Calculated properties

Formula; Symmetry; System; Theory; Remark; Hole mass (harmonic mean over directions) [m_e]
Ruddlesden–Popper Mn₂Ca₃O₇; Cmc2₁; +3% uniaxial strain along [001]; r2SCAN; doubtful; 3.688
MgAgAs-type PtTiGe; -; -; PBE+SOC; -; 0.652
ordered ZnS₀.₅Se₀.₅; P3m1; -; PBEsol; -; 0.337
Pb₃S₂Te; I4/mmm; -; r²SCAN+rVV10; -; 0.153